Calculated properties

[rev-vdW-DF2] (110) cubic Sr2Ir surface in No. 225, 10.1-Å-thick slab: DOS near E_F (about ±0.2 eV) = 0.961 states/eV per atom
[r2SCAN meta-GGA] (110) tetragonal Pt4Ni surface in No. 87, 4.3-Å-thick slab: DOS near E_F (about ±0.2 eV) = 1.247 states/eV per atom, spin polarization ratio near the Fermi energy = -53.03 %, largest atomic spin magnetic moment = 1.148 μ_B